Computed values

| compound | symmetry | case | theory | electron affinity (EA) [eV] |
|---|---|---|---|---|
| LaNiBi (110) | F-43m | 11.7 Å thin film | r²SCAN+rVV10 | 3.31 |